WC run on Pt₅NiTi (#123) finished: net moment = 0.17 μB/atom
r2SCAN run on D019 WCo3 (P63/mmc) finished: net moment = 0.43 μB/atom
r2SCAN run on WCr₃Sb₈ (#89), (110)-plane biaxial strain: -2.4% finished: net moment = 0.79 μB/atom
HISS run on 1T-VSe2 (P-3m1) finished: net moment = 0.46 μB/atom
PBEsol run on ZnSm2Y (P4mm) finished: net moment = 3.34 μB/atom
AM05 run on Zn₂Pt₂Rh₂VNb (#21) finished: net moment = 0.05 μB/atom
PBEsol+SOC run on Pd4NiAu (P4/mmm) (remark: doubtful) finished: net moment = 0.30 μB/atom
TM run on Ir₃Fe (#123) finished: net moment = 0.00 μB/atom
PBEsol+SOC run on Ni₉CoMn₂ (#164) finished: net moment = 1.16 μB/atom
HSE03 run on PbCo₂Sc (#225) finished: net moment = 0.79 μB/atom
HSE12s run on AgCo₂Sc (#123) finished: net moment = 0.63 μB/atom
r²SCAN+SOC run on PdPt₂Co (#123) finished: net moment = 0.74 μB/atom
TASK run on wurtzite-stannite Cu₂MnSiS₄ finished: net moment = 0.62 μB/atom
vdW-DF-cx run on CrMo₂NbO₆ (#146), in the unit cell of VMo₂CrO₆ (remark: doubtful) finished: net moment = 0.04 μB/atom
PBEsol run on ZnNiSi (#47), in the unit cell of NiZnGa finished: net moment = 0.00 μB/atom
r2SCAN run on C₂CuN₂S₂ (#14) finished: net moment = 0.14 μB/atom
PBEsol run on VFeF₆ (#225) (remark: not the ground state; doubtful: the cells may be in different spin or electronic states, so their differences needn't come from the stated change) finished: net moment = 0.71 μB/atom
r2SCAN run on Al₃PdTi₂ (#166), in the unit cell of Zr₂PdAl₃ finished: net moment = 0.42 μB/atom
HSE06 run on CrSr₂O₂Cl₂ (#139), in the unit cell of Sr₂CoO₂Cl₂ finished: net moment = 0.57 μB/atom
LDA run on ordered GdCuGe₀.₅Sn₀.₅ (#187) finished: net moment = 2.35 μB/atom
HSE06 run on Al₃CoIr₂ (#123) finished: net moment = 0.14 μB/atom
MS-PBEl run on MnCs₂I₅Br (#107) finished: net moment = 0.33 μB/atom
HSE06 run on ordered GdCoSi₂.₅Ge₀.₅ (#38) finished: net moment = 1.39 μB/atom
WC run on Mn2NiPt9 (P-3m1), +2.4% biaxial strain in the (0001) plane, other dimensions held finished: net moment = 0.80 μB/atom
r2SCAN run on Pt₈MoCrV₂ (#69) (remark: not the ground state; doubtful) finished: net moment = 0.04 μB/atom
PBEsol run on VZrHf₂N₄ (#99), in the unit cell of Hf₂ZrTiN₄ finished: net moment = 0.15 μB/atom
PBEsol run on Gd2Co5IrPt4 (Immm) finished: net moment = 1.85 μB/atom
PBEsol run on CaIr2O6 (P-31m) finished: net moment = 0.22 μB/atom
OFR2 run on MnCr₂S₄ (manganese thiochromite) (#2) finished: net moment = 0.00 μB/atom; vs expt.: MnCr2S4 (spinel, Fd-3m): saturation moment per atom = 0.186 μB (low temperature, canted Mn sublattice)
optB86b-vdW run on MnBi2 (Pnnm), on the lattice of MnSb2 finished: net moment = 0.33 μB/atom
r²SCAN+rVV10 run on SnCoBa₂ (#160) finished: net moment = 0.25 μB/atom
LDA run on RhIr₂Fe (#119), P = 6 GPa finished: net moment = 0.27 μB/atom